Within r2SCAN, a neutral Ge monovacancy in Y$_3$Ge$_4$ (Cmcm, No. 63) (lattice site 4a (0 0 0), μ_Ge at the Ge-rich limit) is found to have a formation energy before relaxation of 1.20 eV.
A neutral In monovacancy in 6H-perovskite Ru$_2$InBa$_3$O$_9$ (In-rich growth conditions) was studied in r2SCAN, where its formation energy before relaxation equals 5.77 eV and its total moment difference (final − initial) equals 1 Bohr magnetons.
A neutral N monovacancy in beta-dimolybdenum nitride (N-rich growth conditions) was studied in r2SCAN, where its formation energy before relaxation equals 1.09 eV and its total moment difference (final − initial) equals 0.0 Bohr magnetons.
Within r2SCAN, a neutral Ge monovacancy in Al$_6$Ge$_5$ (R-3c, No. 167) (Wyckoff position 18e at (0.35, 0, 0.25), Ge-rich limit) is found to have a formation energy before relaxation of 2.86 eV and a total moment difference (final − initial) of 0.0 Bohr magnetons.